With rSCAN, we obtain for ordered Al0.25Ga0.75N in P-43m (remark: doubtful: it includes the strain energy of another functional's geometry) an enthalpy of mixing ΔH_mix from the F-43m end members GaN and AlN of 0.799 meV per atom.